DFT results

In2GaAlAs4 (space group I-42m, tetragonal)
functional: hybrid DFT (HSE06)
calculated widest gap near the Fermi level: 1.176 eV
calculated gap between filled and empty levels: 1.176 eV

Y2C3N6 (space group P-1, triclinic), Cr-on-Y substitution, 1 in 6
functional: DFT-PBEsol
substitution energy: 5.7 eV

face-centered cubic aluminium, (001)-oriented surface, 12.0 Å film
functional: rSCAN
remark: doubtful: it includes the strain energy of another functional's geometry
surface energy: 1.0 J/m²
measured: Al (Fm-3m): mean surface energy 1.14 J/m² (in ultra high vacuum or helium)

ScCoGa3 (space group Pm-3m, cubic), neutral Co-site vacancy, 30-atom cell, from the pure elements
functional: hybrid DFT (HSE06)
remark: doubtful: it includes the strain energy of another functional's geometry
defect formation energy: 1.3 eV